Calculated properties

- amorphous InGaZnO4 cooled from the melt at 3 K/ps, In atom (neighbours O at 2.04, 2.07, 2.11 and 2.11 Å; nearest metal Zn at 3.16 Å; 3.92 Å from the defect) at an O vacancy (charge +2; the missing O was bonded to 3 Ga; nearest metals Ga at 1.7 Å, Ga at 2.1 Å, Ga at 2.7 Å, Ga at 2.7 Å and In at 3.3 Å): r2SCAN ΔSCF (remark: not checked against measurements; a learned potential made the glass; includes a lasting rearrangement of the glass; without the cell's charged background, about 0.2 eV higher per unit of positive charge) In 3d core-level binding energy shift relative to the In average in the defect-free film 0.24 eV